Simulation summary

1. an O vacancy near the interface of SiO2 on Si(110), 3.4 Å into the amorphous SiO2 from interface 2, at a site bonded to 2 Si, Fermi level at the VBM of Si, against O2 molecules: HSE06 (remark: one site in one model; its rebonding leaves an atom further out short of a bond; not checked against measurements) formation energy (charge +2) 5.51 eV
2. diffusion of the pair of substitutional Ru and a vacancy on Cu sites along the (211) twin boundary in θ-CuAl2: GGA-PBEsol (remark: not checked against measurements; a path might leave an antisite behind; may depend on the cell's width; a lower path may exist) migration barrier (along [01-1]) 1.83 eV, migration barrier (in the plane, perpendicular to [01-1]) 1.83 eV, migration barrier in the easiest direction minus the bulk's -0.12 eV, migration barrier in the easiest direction minus the bulk's, plus the segregation energy -0.75 eV